First-principles data

At the RPBE level, Ni solute at the (11-24)[1-100] symmetrical tilt grain boundary in hcp Ru (areal solute density 1/0.65 nm⁻²) (remark: only its sign in r2SCAN was checked against measurements) shows an effect of solute on work of separation, per solute atom, Rice-Wang (positive = cohesion-enhancing, negative = embrittling), ground-state solute site on either fracture surface of -0.62 eV.
At the HSE level, Si on Ga's site with added H near the interface of Al2O3 on GaN(0001) (0.9 Å from the Al2O3/Ga-face GaN(0001) interface (interface 1), on the GaN side) (remark: one site in one model; the passivant doesn't stay bonded at the defect; not checked against measurements) shows a H binding energy, E_F at the valence band top of GaN, reference interstitial H 5.1 Å into GaN, positive when bound of 0.86 eV and a ΔE_b (positive if bound) with respect to H_i 5.1 Å deep in the GaN, E_F at midgap(GaN) of 0.86 eV.